Computed values

| Crystal | Space group | Theory | Atomic volume [Å^3/atom] |
|---|---|---|---|
| Y₂NiMg | P4/mmm | DFT (LDA) | 21.9 |